DFT results

PtNO<sub>2</sub>F<sub>6</sub> (space group Cmmm), -0.8% [010] uniaxial strain by rev-vdW-DF2 => net moment 0.1 μB per atom
MnFe (space group Pm-3m) by MEAM (force field) (remark: without LO-TO splitting) => top optical phonon 232 cm⁻¹
Sr<sub>10</sub>N<sub>4</sub>SeS<sub>3</sub> (space group P1), (010)-plane biaxial strain: -3% by HSE03 => calculated smallest direct gap 1.625 eV, hole mass (harmonic mean over directions) 1.652 m_e, energy relative to the unstrained cell 15.99 meV/atom, mean in-plane stress, positive in tension -3.476 GPa
Sb<sub>2</sub>STe<sub>2</sub> (space group P2/m), -2% [010] uniaxial strain by HSE06+D3 => calculated band gap 0.5 eV
alpha-ditantalum carbide, (10-10)-plane biaxial strain: -4.5% by WC (remark: doubtful) => mean Fermi velocity 4.098 10⁵ m/s
Hg<sub>2</sub>MgSTe<sub>2</sub> (space group I-4m2), (110) plane strained biaxially by +1%, remaining dimensions unchanged by r2SCAN => energy relative to the unstrained cell 1.725 meV/atom, mean in-plane stress, positive in tension 0.880 GPa
Ba<sub>2</sub>I<sub>3</sub>Br (space group P-3m1) by HSE06 (remark: doubtful: two programs disagree under PBEsol) => calculated band gap 3.6 eV
RuCo3Ni2 (space group Amm2) by SevenNet-0 (machine-learned potential) => energy of formation 0.1 eV per atom
kesterite Cu2ZnGeS4 (space group I-4), -1% uniaxial strain along [110] by r2SCAN => mean transverse strain 0.288 %
K4AuH3 (space group Fmmm) by r2SCAN (remark: doubtful: it includes the strain energy of another functional's geometry) => energy of formation -0.2 eV per atom
MnPt<sub>3</sub> (space group P4/mmm), (001)-plane biaxial strain: +0.8% by v2-sregTM => net moment 0.0 μB per atom [experimental value: unstrained MnPt3 (Cu3Au type, Pm-3m): saturation moment per atom 1.03 μB (77 K)]
Pb<sub>5</sub>Se<sub>4</sub>Te (space group P-3m1) by r2SCAN => mean electron mass 0.23 electron masses